Simulation summary

PET-OMat-S (machine-learned potential) run on Mo3CrN4 in C2/m finished: bulk modulus K = 302 GPa
GFN1-xTB (tight binding) run on LiMo3S6 in P-3m1 finished: bulk modulus K = 56 GPa
PBE run on zinc-blende SiGe finished: bulk modulus K = 74 GPa
PET-MAD-S 1.6 (machine-learned potential) run on GaAlPSb in P3m1 finished: bulk modulus K = 60 GPa
PET-OMat-S (machine-learned potential) run on Al3Ga2P3As2 in R3m finished: bulk modulus K = 73 GPa
PET-OMat-S (machine-learned potential) run on CdHgSeTe in P3m1 finished: bulk modulus K = 37 GPa
PBEsol run on MgY in P-6m2 finished: bulk modulus K = 37 GPa; vs experimental value: MgY (Pm-3m): bulk modulus 42 GPa (Voigt average from measured stiffnesses)
PET-OMat-S (machine-learned potential) run on TaTi3Si4 in Pmmm finished: bulk modulus K = 141 GPa